According to PBE+D3(BJ), rhombohedral Mg₂CdZnO₄ in R3̄m has an effective mass of electrons of 0.25 m_e.